DFT results

Mg at the Σ9 (221)[1-10] symmetric tilt grain boundary in fcc Cu, substituting for Cu 2.2 Å from the boundary plane, one solute atom per 0.77 nm² / r²SCAN (remark: this method missed its lab check) / ΔE_seg (bulk Cu substitutional reference, negative = exothermic segregation): -0.08 eV